crystal & symmetry & system & theory & remark & result \\
\hline
Pb4TeS3 & Pm-3m & - & PBEsol & - & Γ-point frequency of the computational cell's topmost phonon branch 121.0 1/cm \\
trigonal Zn$_{2}$AsI & P3m1 & (11$\bar{2}$0) slab, t$_{film}$ = 4.2 Å & PBEsol & - & computed min. direct gap 2.862 eV \\
tetragonal Al$_{2}$SbAs & P$\bar{4}$m2 & - & PBEsol & - & C$_{13}$ 46.40 GPa; C$_{33}$ 91.85 GPa; C$_{44}$ 42.20 GPa \\
WSSe & - & neutral V$_{\mathrm{S}}$ defect in a sheet, supercell of 36 atoms & HSE06 & doubtful & electron affinity (EA) 4.36 eV \\